First-principles data

## Hf4Ni4Si7 [I4/mmm]
r2SCAN results
reflectivity for light of wavelength 450 nm: 47 %
reflectivity for light of wavelength 550 nm: 45 %
reflectivity for light of wavelength 633 nm: 50 %
reflectivity for light of wavelength 650 nm: 50 %